Computed values

ZnFr₂F₅ (P4/mmm), uniaxial strain ε = +1% along [110] by DFT-HSE06 => cell volume per atom 23.3 Å3/atom
AuPt₅ (P4/mmm), 15 GPa by DFT-HSE06 => density of states within about 0.2 eV of the Fermi energy 0.653 states/eV per atom